First-principles data

- ReTcO6 in P4/mmm, #123: optB88-vdW C33 603.2 GPa, C44 65.12 GPa
- delafossite AuAlO2 in R-3m, #166: PBEsol+U+D3 C33 525.9 GPa, C44 13.89 GPa, polycrystalline Poisson's ratio ν (Hill average) 0.361, vL (polycrystal) 5.346 km s⁻¹, speed of sound (shear waves, polycrystal) 2.492 km s⁻¹, θD from the mean sound velocity 375.8 K
- MgCdS2 in P3m1, #156: PBEsol C33 82.12 GPa, C44 14.75 GPa
- MgGa2Sb2 in R-3m, #166: PBE C33 75.62 GPa, C44 16.27 GPa
- MoSSe in P-3m1, #164: GFN1-xTB (tight binding) (remark: doubtful: it relaxed to a cell whose proportions differ from the given one's by over 8%) C33 72.19 GPa, C44 6.62 GPa, polycrystalline Poisson's ratio ν (Hill average) 0.294
- 4H-SnS2 in P63mc: PBE+D3(BJ) C33 30.18 GPa, C44 11.21 GPa
- NaLi5Sb2 in P3m1, #156: r2SCAN C33 59.01 GPa, C44 15.08 GPa, polycrystalline Poisson's ratio ν (Hill average) 0.190, vL (polycrystal) 4.394 km s⁻¹, speed of sound (shear waves, polycrystal) 2.718 km s⁻¹, θD from the mean sound velocity 321.2 K
- wurtzite indium(III) phosphide in P63mc, #186: PBE C33 121.7 GPa, C44 26.22 GPa
- CdMgTe2 in P3m1, #156: PW91 C33 60.23 GPa, C44 10.84 GPa, polycrystalline Poisson's ratio ν (Hill average) 0.357, vL (polycrystal) 3.378 km s⁻¹, speed of sound (shear waves, polycrystal) 1.593 km s⁻¹, θD from the mean sound velocity 161.9 K
- Pb2SnSe3 in P-3m1, #164: RPBE C33 67.75 GPa, C44 36.24 GPa, polycrystalline Poisson's ratio ν (Hill average) 0.250, vL (polycrystal) 3.382 km s⁻¹, speed of sound (shear waves, polycrystal) 1.953 km s⁻¹, θD from the mean sound velocity 206.2 K
- TaWS4 in P-6m2, #187: PBE+D3(BJ) C33 70.72 GPa, C44 14.62 GPa, polycrystalline Poisson's ratio ν (Hill average) 0.242
- Zn3SeTe2 in P3m1, #156: PBEsol C33 100.3 GPa, C44 22.03 GPa, polycrystalline Poisson's ratio ν (Hill average) 0.298, vL (polycrystal) 3.941 km s⁻¹, speed of sound (shear waves, polycrystal) 2.113 km s⁻¹, θD from the mean sound velocity 237.1 K
- TiNb2CN2 in P3m1, #156: PBEsol C33 455.8 GPa, C44 214.4 GPa, polycrystalline Poisson's ratio ν (Hill average) 0.275, vL (polycrystal) 8.502 km s⁻¹, speed of sound (shear waves, polycrystal) 4.739 km s⁻¹, θD from the mean sound velocity 721.9 K
- YIn2N3 in P-3m1, #164: LDA C33 328.7 GPa, C44 85.54 GPa, polycrystalline Poisson's ratio ν (Hill average) 0.274, vL (polycrystal) 6.395 km s⁻¹, speed of sound (shear waves, polycrystal) 3.570 km s⁻¹, θD from the mean sound velocity 505.5 K
- Rb2BrI in P4/mmm, #123, in the unit cell of Cs2BrI: LDA C33 33.40 GPa, C44 4.75 GPa
- ZrSi5N8 in I-4, #82: GFN1-xTB (tight binding) C33 241.9 GPa, C44 74.93 GPa, polycrystalline Poisson's ratio ν (Hill average) 0.361, vL (polycrystal) 8.598 km s⁻¹, speed of sound (shear waves, polycrystal) 4.006 km s⁻¹, θD from the mean sound velocity 603.4 K